DFT results

Within r²SCAN, CaIr₂Si₂ in No. 129 is found to have a field gradient Vzz (Ca) of 1.17 ×10²¹ V/m², a field gradient's asymmetry (Ca) of 0.00, a quadrupole coupling size (Ca) of 1.16 MHz and a highest NQR line (Ca) of 0.248 MHz.
Within r²SCAN, Sc₃AlSi₂ in No. 71 is found to have a mean interband ε2 from 800 to 2500 nm of 23.
Within r2SCAN+rVV10, Ta₁₀TeSe₃ in No. 99 is found to have a reflectance (450 nm) of 42 %, a reflectance (550 nm) of 49 %, a reflectance (633 nm) of 52 % and a reflectance (650 nm) of 53 %.
PdZn3 in I4/mmm was studied in r²SCAN, where its states at the Fermi level equals 0.27 per eV per atom.